Calculations on the initial uptake of MoO2Cl2 after the inhibitor pyridine (100 Pa; a full layer wherever it stays) on clean copper (111) versus OH-terminated amorphous HfO₂ (6.7 OH/nm²) (precursor at 10 Pa) with transition-state theory on r2SCAN+rVV10 (no better than guessing on published processes) (remark: this method missed its lab check on sticking probabilities; first steps on ideal surfaces, not a film's selectivity; one patch of a glass that a learned potential made; the limits are for a further step that takes 1 s or no time; this approach missed its lab check on selectivity) yield a lower limit of log10 of the uptake rate on Cu(111) over that on HfO2 (250 °C) of -11.1, a lower limit of log10 of the uptake rate on Cu(111) over that on HfO2 (400 °C) of -3.3, a lower limit of log10 of the uptake rate on Cu(111) over that on HfO2 (550 °C) of -5.7, a upper limit of log10 of the uptake rate on Cu(111) over that on HfO2 (250 °C) of -8.2, a upper limit of log10 of the uptake rate on Cu(111) over that on HfO2 (400 °C) of 0.0 and a upper limit of log10 of the uptake rate on Cu(111) over that on HfO2 (550 °C) of 0.0.